{"formula": "monoclinic HfO2", "sg": "P21/c", "case": "Si on Hf's site next to a vacancy of O, charge -1, spin 1/2, on the O site with 3 Hf at a mean 2.08 Å, about C1 symmetry, nucleus: O with 3 Hf at 2.06 to 2.11 Å, 2.83 Å from the atom with the most spin", "xc": "HSE06", "smallest-magnitude principal value of the ¹⁷O hyperfine tensor [MHz]": -33.0, "¹⁷O principal hyperfine coupling constant (middle by magnitude) [MHz]": -33.1, "¹⁷O HFC principal value A_ii (greatest in magnitude) [MHz]": -44.9, "core correction A_1c to the ¹⁷O Fermi-contact hyperfine coupling [MHz]": 2.52}
{"formula": "alpha-quartz SiO₂", "sg": "P3₂21", "case": "V_O, charge -1, spin 1/2, about C1 symmetry, nucleus: O with 2 Si at 1.60 to 1.61 Å, 3.79 Å from the atom with the most spin", "xc": "HSE06", "remark": "a lower, rearranged state exists", "smallest-magnitude principal value of the ¹⁷O hyperfine tensor [MHz]": -8.01, "¹⁷O principal hyperfine coupling constant (middle by magnitude) [MHz]": -8.08, "¹⁷O HFC principal value A_ii (greatest in magnitude) [MHz]": -10.3, "core correction A_1c to the ¹⁷O Fermi-contact hyperfine coupling [MHz]": 0.32}
{"formula": "α-Al2O3", "sg": "R-3c", "case": "Y on Al's site, charge +1, spin 1/2, about C1 symmetry, nucleus: O with 4 Al at 1.84 to 1.98 Å, 2.71 Å from the atom with the most spin", "xc": "HSE06", "smallest-magnitude principal value of the ¹⁷O hyperfine tensor [MHz]": 1.94, "¹⁷O principal hyperfine coupling constant (middle by magnitude) [MHz]": 1.95, "¹⁷O HFC principal value A_ii (greatest in magnitude) [MHz]": -13.9, "core correction A_1c to the ¹⁷O Fermi-contact hyperfine coupling [MHz]": 4.15}
{"formula": "bixbyite In₂O₃", "sg": "Ia3̄", "case": "Hᵢ–V_In, charge -1, spin 1/2, on the In site with 6 O at a mean 2.19 Å, about C1 symmetry, nucleus: O with 3 In at 2.18 to 2.29 Å, with the most spin", "xc": "HSE06", "remark": "this charge is never the stable one", "smallest-magnitude principal value of the ¹⁷O hyperfine tensor [MHz]": 80.1, "¹⁷O principal hyperfine coupling constant (middle by magnitude) [MHz]": 80.4, "¹⁷O HFC principal value A_ii (greatest in magnitude) [MHz]": -313, "core correction A_1c to the ¹⁷O Fermi-contact hyperfine coupling [MHz]": 114}
{"formula": "B4 ZnO", "case": "Hᵢ–N_O, charge +1, spin 1/2, about Cs symmetry, nucleus: O with 4 Zn at 1.89 to 2.00 Å, 3.21 Å from the atom with the most spin", "xc": "HSE06", "smallest-magnitude principal value of the ¹⁷O hyperfine tensor [MHz]": 1.56, "¹⁷O principal hyperfine coupling constant (middle by magnitude) [MHz]": 1.60, "¹⁷O HFC principal value A_ii (greatest in magnitude) [MHz]": -21.4, "core correction A_1c to the ¹⁷O Fermi-contact hyperfine coupling [MHz]": 6.52}
{"formula": "monoclinic ZrO2", "sg": "P21/c", "case": "Fe on Zr's site, charge 0, spin 2, about C1 symmetry, nucleus: O with 1 Fe at 2.03 Å and 2 Zr at 2.08 to 2.14 Å, 2.03 Å from the atom with the most spin", "xc": "HSE06", "remark": "the ground state is unsure", "smallest-magnitude principal value of the ¹⁷O hyperfine tensor [MHz]": -14.0, "¹⁷O principal hyperfine coupling constant (middle by magnitude) [MHz]": -16.3, "¹⁷O HFC principal value A_ii (greatest in magnitude) [MHz]": -27.5, "core correction A_1c to the ¹⁷O Fermi-contact hyperfine coupling [MHz]": 5.25}
{"formula": "monoclinic indium gallium zinc oxide InGaZnO₄", "sg": "P2/m", "case": "V_Zn–Mg_Zn, Ga and Zn ordered in rows, charge -1, spin 1/2, about C1 symmetry, nucleus: O with 2 Ga at 1.87 to 2.15 Å and 2 Zn at 2.00 to 2.03 Å, 2.53 Å from the atom with the most spin", "xc": "HSE06", "remark": "this charge is never the stable one", "smallest-magnitude principal value of the ¹⁷O hyperfine tensor [MHz]": 2.03, "¹⁷O principal hyperfine coupling constant (middle by magnitude) [MHz]": 2.24, "¹⁷O HFC principal value A_ii (greatest in magnitude) [MHz]": -37.3, "core correction A_1c to the ¹⁷O Fermi-contact hyperfine coupling [MHz]": 10.9}
{"formula": "monoclinic ordered Hf₀.₅Zr₀.₅O₂", "sg": "Pc", "case": "V_O–C_O, polar orthorhombic phase, Hf and Zr in alternate (001) planes, charge +3, spin 1/2, on the O site with 1 Hf and 2 Zr at a mean 2.11 Å and the O site with 2 Hf and 1 Zr at a mean 2.11 Å, about C1 symmetry, nucleus: O with 2 Hf at 2.11 to 2.26 Å and 2 Zr at 2.15 to 2.29 Å, 2.64 Å from the atom with the most spin", "xc": "HSE06", "smallest-magnitude principal value of the ¹⁷O hyperfine tensor [MHz]": -8.80, "¹⁷O principal hyperfine coupling constant (middle by magnitude) [MHz]": -9.05, "¹⁷O HFC principal value A_ii (greatest in magnitude) [MHz]": -18.9, "core correction A_1c to the ¹⁷O Fermi-contact hyperfine coupling [MHz]": 2.25}